First-principles data

Compound, System, Functional, Remark, "Local magnetic moment on the Mo atom in charge state +2, within its PAW sphere [μB]", "Local magnetic moment on the Mo atom in charge state +1, within its PAW sphere [μB]"
cadmium(II) telluride (CdTe), point defect Mo(Cd), r2SCAN+rVV10, the spin is unsure; this charge state isn't settled, 1.77, 2.49